Calculated properties

Within r2SCAN+rVV10, Ge substitutional at the S site of freestanding single-layer 1T-HfS2 (remark: such values missed their lab check) is found to have a transition level above valence band (+2/0) of 1.11 eV, a transition level below conduction band (+2/0) of 0.51 eV and a transition level relative to the vacuum level (+2/0) of -5.60 eV.

Within HSE06, Nb on Hf's site next to Sn on Hf's site in monoclinic HfO2 (P21/c) (in its lowest form at each charge) (remark: its two charges lie on unlike sites or axes; not checked against measurements) is found to have a transition level above valence band (0/-2) of 4.48 eV, a pressure coefficient of the transition level's height above the valence band (0/-2) of 44 meV/GPa and a pressure coefficient of the transition level's depth below the conduction band (0/-2) of -43 meV/GPa.

Within HISS, a Zn atom occupying a Ti lattice site (Zn_Ti) in antiferrodistortive strontium titanium oxide (total spin moment of 1 μB in the -1 charge state and 0 μB in the -2 charge state) (remark: one charge is never the lowest (negative U); depends on the cell's size; the host itself traps this carrier about as well; may include a distortion of the host itself; this method missed its lab check) is found to have a transition level above valence band (-1/-2) of 0.70 eV and a transition level below conduction band (-1/-2) of 3.35 eV.

Within r2SCAN+rVV10 on r2SCAN geometries, interstitial Ga in densified vitreous SiO2 (averaged over the lowest-energy site in each cell) (remark: not checked against measurements; the glass is a bond-switching model) is found to have a transition level above valence band (+3/+1) of 0.89 eV and a transition level above valence band (+1/0) of 4.65 eV.

Within HSE06, Se on O's site in wurtzite ZnO (P63mc) (net spin 1 μB at charge +1 and 0 μB at charge 0) is found to have a transition level above valence band (+1/0) of 0.31 eV and a transition level below conduction band (+1/0) of 2.23 eV.

Within DD-RSH-CAM, a Ru atom occupying a Mg lattice site (Ru_Mg) in magnesium aluminium oxide spinel (remark: less sure for a partly filled d or f shell; the host's gap may be too wide) is found to have a transition level above valence band (+2/+1) of 2.88 eV, a transition level below conduction band (+2/+1) of 6.35 eV, a transition level above valence band (+1/0) of 4.62 eV, a transition level below conduction band (+1/0) of 4.61 eV, a transition level above valence band (0/-1) of 6.95 eV and a transition level below conduction band (0/-1) of 2.28 eV.

Within HSE06, Zr on Ce's site in ceria (CeO2) (Fm-3m) (remark: less sure for a partly filled d or f shell; r2SCAN misplaces the host's 4f levels; the host's gap may be too narrow) is found to have a transition level above valence band (+3/+2) of 0.90 eV, a transition level below conduction band (+3/+2) of 2.73 eV, a transition level above valence band (+2/0) of 1.47 eV and a transition level below conduction band (+2/0) of 2.16 eV.

Within HISS, the complex formed by a Mg atom occupying an In lattice site and a vacant In site (Mg_In–Va_In) in bixbyite indium sesquioxide (No. 206) (6-fold O-coordinated In site (mean distance 2.18 Å) and 6-fold O-coordinated In site (mean distance 2.19 Å), total magnetic moment 2 μB for q = 0 and 1 μB for q = -1) (remark: this method missed its lab check) is found to have a transition level above valence band (0/-1) of 1.99 eV and a transition level below conduction band (0/-1) of 1.56 eV.

An Al atom occupying a Zn lattice site (Al_Zn) in cubic ordered Mg0.125Zn0.875Se (No. 216) (ordered alloy, 24g site, CN = 4 (Se), mean bond 2.46 Å) was studied in DD-RSH-CAM + a hydrogenic model with r2SCAN's band mass (remark: this method missed its lab check), where its transition level above valence band (+1/0) equals 3.18 eV and its transition level below conduction band (+1/0) equals 0.02 eV.

Within HSE06, Sb on Se's site in free-standing monolayer 1T-SnSe2 (remark: depends on the cell's size; a charge is only barely stable; such values missed their lab check) is found to have a transition level above valence band (0/-1) of 1.40 eV, a transition level below conduction band (0/-1) of 0.12 eV and a transition level relative to the vacuum level (0/-1) of -5.18 eV.

A Mo atom occupying a Cd lattice site (Mo_Cd) in sphalerite-type cadmium(II) telluride was studied in DD-RSH-CAM (remark: spin-orbit coupling matters here, and is left out; less sure for a partly filled d or f shell), where its transition level above valence band (+2/+1) equals 0.41 eV, its transition level below conduction band (+2/+1) equals 1.56 eV, its transition level above valence band (+1/0) equals 0.99 eV, its transition level below conduction band (+1/0) equals 0.97 eV, its transition level above valence band (0/-1) equals 1.84 eV and its transition level below conduction band (0/-1) equals 0.12 eV.

a pair of substitutional C atoms on adjacent top and bottom S sites in freestanding monolayer 2H-MoS2 was studied in r2SCAN+rVV10 (remark: such values missed their lab check), where its transition level above valence band (+1/0) equals -0.23 eV, its transition level below conduction band (+1/0) equals 2.00 eV, its transition level relative to the vacuum level (+1/0) equals -6.39 eV, its transition level above valence band (0/-1) equals 0.93 eV, its transition level below conduction band (0/-1) equals 0.84 eV and its transition level relative to the vacuum level (0/-1) equals -5.23 eV.

The complex formed by a substitutional Pt impurity and a substitutional Te impurity (Pt_Si–Te_Si) in c-elemental silicon (total spin moment of 1 μB in the +1 charge state and 0 μB in the 0 charge state) was studied in DD-r2SCAN (remark: the spin is unsure), where its transition level above valence band (+1/0) equals 0.62 eV and its transition level below conduction band (+1/0) equals 0.52 eV.

Ge on Hf's site in HfSiO4 (I41/amd) (net spin 0 μB at charge 0 and 1 μB at charge -1) was studied in DD-r2SCAN (remark: one charge is never the lowest (negative U)), where its transition level above valence band (0/-1) equals 4.82 eV and its transition level below conduction band (0/-1) equals 3.77 eV.

An Au atom occupying a Ga lattice site (Au_Ga) in cubic ordered Ga0.875Al0.125As (No. 216) (ordered alloy, Wyckoff position 4a, coordinated by 4 As at an average distance of 2.46 Å) was studied in HSE06 (remark: spin-orbit coupling matters here, and is left out; may be too deep; less sure for a partly filled d or f shell), where its transition level above valence band (-1/-2) equals 0.89 eV and its transition level below conduction band (-1/-2) equals 0.59 eV.

Within DD-RSH-CAM, a Li atom occupying a Zr lattice site (Li_Zr) in polar orthorhombic zirconium oxide is found to have a transition level above valence band (+2/+1) of 1.66 eV, a transition level below conduction band (+2/+1) of 4.82 eV, a transition level above valence band (+1/-1) of 1.97 eV and a transition level below conduction band (+1/-1) of 4.51 eV.

an added Co atom in a-GeSe (averaged over the lowest-energy site in each cell) was studied in PBEsol on r2SCAN geometries (remark: not checked against measurements; a learned potential made the glass; an electronic state is unsure; charge or spin leaves the guest in some cells), where its transition level above valence band (+1/0) equals 0.45 eV.

The complex formed by a Si atom occupying an Al lattice site and a vacant O site (Si_Al–Va_O) in rhombohedral perovskite lanthanum aluminum oxide (lowest-energy configuration for each charge state) was studied in r²SCAN (remark: the pair may not be bound; not checked against measurements), where its transition level above valence band (+3/+2) equals 2.72 eV.

Zr on Ga's site in Ga3AlP4 (P-43m) (an ordered alloy) was studied in r2SCAN with HSE06 band edges (remark: less sure for a partly filled d or f shell; this method missed its lab check), where its transition level above valence band (+1/0) equals 1.42 eV, its transition level below conduction band (+1/0) equals 0.86 eV, its transition level above valence band (0/-1) equals 2.14 eV and its transition level below conduction band (0/-1) equals 0.14 eV.

Within G0W0@r2SCAN + r2SCAN relaxation energies, interstitial Si in alpha-quartz GeO2 (P3121) (remark: a lower state may be missing; an unsure finite-size correction; the host's gap may be too narrow; the carriers probably lie mostly on the host's atoms; the guest may have taken a host atom's site; not converged with the cell's size; not checked against measurements) is found to have a transition level above valence band (+4/+3) of 1.54 eV.

Within DD-r2SCAN, a selenium divacancy (Va_Se–Va_Se) in sphalerite zinc monoselenide (lowest-energy configuration for each charge state) (remark: not checked against measurements) is found to have a transition level above valence band (+2/0) of 1.61 eV, a pressure coefficient of the transition level's height above the valence band (+2/0) of -92 meV/GPa and a pressure coefficient of the transition level's depth below the conduction band (+2/0) of 162 meV/GPa.

F on N's site next to In on Ga's site in wurtzite GaN (P63mc) (in its lowest form at each charge) was studied in HSE06 (remark: not checked against measurements), where its transition level above valence band (+2/0) equals 2.37 eV, its pressure coefficient of the transition level's height above the valence band (+2/0) equals -6 meV/GPa and its pressure coefficient of the transition level's depth below the conduction band (+2/0) equals 45 meV/GPa.

Within r2SCAN+rVV10, a single-atom Cl adsorbate on the Se face of unsupported Janus 2H WSSe monolayer (remark: depends on the cell's size; such values missed their lab check) is found to have a transition level above valence band (+1/0) of -0.36 eV, a transition level below conduction band (+1/0) of 2.21 eV and a transition level relative to the vacuum level (+1/0) of -6.02 eV.

Within HSE06, a B atom occupying an O lattice site (B_O) in bixbyite lanthanum(III) oxide (remark: r2SCAN misplaces the host's 4f levels; an unsure finite-size correction; the host's gap may be too narrow) is found to have a transition level above valence band (+5/+4) of 2.54 eV and a transition level below conduction band (+5/+4) of 2.40 eV.